Computed values

Compound, Space group, System, Functional, Remark, Result
MnFeCo, #156, -, DFT-PBEsol, doubtful, net magnetic moment 0.08 μB per atom
ZrGa2-type TiAl₂(010) surface, -, 12.1 Å thick film, DFT (LDA), doubtful: it includes the strain energy of another functional's geometry, surface energy 1.92 J/m²